- gas-phase dissociative electron attachment e⁻ + InMeI2 → InMeI + I⁻: CCSD(T)//ωB97X-D3(BJ) (remark: not checked against measurements) thermochemical onset at 0 K -0.14 eV
- a regular Hf-O bond near the interface of amorphous HfO2 on amorphous In2O3, 1.5 Å into the amorphous HfO2 from interface 2, total charge 0, reaction: among the atoms of Hf-O + H2, a step that breaks In-O, In-O, In-O, In-O, In-O, O-Hf and H-H and forms In-O, In-O, In-O, In-O, In-O, In-O, In-O, O-H and O-H: DFT-r2SCAN (remark: one path at one site in one model; a more direct path may be much lower; an end point may not be fully relaxed; may include a change elsewhere in the stack; more than one step, with one saddle converged; not checked against measurements) activation energy of the forward reaction 0.98 eV
- gaseous Cu(OH)(Me-amd), name: (N,N'-dimethylacetamidinato)(hydroxo)copper: B2GP-PLYP-D3(BJ)//ωB97X-D3(BJ) (remark: not checked against measurements; a ground state's spin is unsure) IP_ad 7.62 eV
- an adlayer of CH3 on Ru/Si-terminated CsCl-type RuSi(110), 0.97 nm² cell: rev-vdW-DF2 work function at a coverage of 1.0 per nm² 5.09 eV, layer-averaged Bader charge of the adsorbates at a surface density of 1.0 nm⁻² -0.22 e, work function at a coverage of 4.1 per nm² 4.88 eV, layer-averaged Bader charge of the adsorbates at a surface density of 4.1 nm⁻² -0.22 e, work function at a coverage of 6.2 per nm² 4.92 eV, layer-averaged Bader charge of the adsorbates at a surface density of 6.2 nm⁻² -0.22 e
- OH-terminated α-cristobalite SiO2(101), 4.9 single SiOH/nm², reaction O-SiMe3* + ZrCl4 → O-ZrCl3* + SiMe3Cl (inhibitor's displacement; following O-H* + SiMe3(NMe2) → O-SiMe3* + HNMe2; the grafted Si is bonded to one O of the surface), 1.63 nm² cell: rev-vdW-DF2//r2SCAN+rVV10 (remark: not checked against measurements; a higher saddle may lie on the way) surface reaction barrier from the adsorbed reactant, E_act 1.67 eV, ETS relative to separated reactants 0.86 eV, reverse barrier from the adsorbed products 1.47 eV, max(Ej − Ei) over all states i and later states j of the reaction path, including the desorbed state 1.67 eV
- atomic Cl adsorbed on fluorinated MgO(111), with 13.1 bridging F per nm², coverage 1.09 per nm²: r2SCAN+rVV10 min. nonbonded d(Cl···F), Cl in adsorbate, F in surface 2.64 Å
- monoclinic ZrO2, zirconium self-interstitial, charge +1, spin 1/2, about C1 symmetry, nucleus: Zr with 7 O at 2.05 to 2.28 Å, 5.32 Å from the atom with the most spin: DD-PBE0 on HSE06 geometries Voronoi spin population of the atom 0.005 electrons
- SrNi3Ge2 (P6_3/mmc, no. 194): RPBE (remark: not checked against measurements) ballistic-limit conductance per cross-sectional area, current crossing the (0001) plane 0.157 ×10¹⁵ S/m², ballistic-limit conductance per cross-sectional area, current crossing the (10-10) plane 0.707 ×10¹⁵ S/m², ballistic-limit conductance per cross-sectional area, current crossing the (11-20) plane 0.687 ×10¹⁵ S/m², ballistic-limit conductance per cross-sectional area, current crossing the (10-11) plane 0.688 ×10¹⁵ S/m², ⟨G/A⟩ in the ballistic limit, averaged over all plane normals 0.561 ×10¹⁵ S/m²